Calculated properties

We ran PET-OMat-S+D3(BJ) (machine-learned potential) on Hf2SSe3 (space group P3m1) (remark: without LO-TO splitting) and found that its highest zone-center phonon is 303 cm⁻¹.

When the titanium molybdenum nitride TiMoN2 (space group P4/mmm) is calculated with MACE-MPA-0 (machine-learned potential) (remark: without LO-TO splitting), the highest zone-center phonon is 424 cm⁻¹.

We ran HSE06 on the titanium nickel germanide TiNiGe4 (space group F222) (remark: without LO-TO splitting) and found that its highest zone-center phonon is 361 cm⁻¹.

We ran SevenNet-0 (machine-learned potential) on bismuth nickelate (BiNiO3) (space group R-3c) (remark: without LO-TO splitting) and found that its highest zone-center phonon is 428 cm⁻¹.